DFT results

Calculations on the reaction Y-O-H* + TiCl4 → Y-O-TiCl3* + HCl (next cycle's ligand exchange; following O-H* + YCp3 → O-Y(C5H5)2* + CpH and then O-Y(C5H5)2* + H2O → O-Y(C5H5)(OH)* + CpH and then O-Y(C5H5)(OH)* + H2O → O-Y(OH)2* + CpH; the grafted Y is bonded to three O and one OH of the surface) on α-cristobalite SiO2(101) slab with 4.9 single Si–OH groups per square nanometer of surface (slab area 1.63 nm² per cell) with transition-state theory on r2SCAN+rVV10 (remark: this method missed its lab check on barriers; a surface group had already gained or lost an atom, unlike in the equation; the products lie above the transition state; the starting fragment isn't quite the equation's) yield a log10 k for the surface reaction of the adsorbed reactant (k in s⁻¹, 100 °C) of 3.0, a log10 k for the surface reaction of the adsorbed reactant (k in s⁻¹, 200 °C) of 5.1, a log10 k for the surface reaction of the adsorbed reactant (k in s⁻¹, 300 °C) of 6.4 and a log10 k for the surface reaction of the adsorbed reactant (k in s⁻¹, 400 °C) of 7.4.
With ωB97M-V//r2SCAN+rVV10, we obtain for Ta(NMe2)5 adsorbed on chlorinated monoclinic HfO2(-111), with 2.3 terminal Cl and 6.9 bridging Cl per nm² (molecular adsorption, coverage 0.76 nm⁻²) (remark: not checked against measurements) an adsorption energy E_ads (negative = exothermic) of -0.87 eV.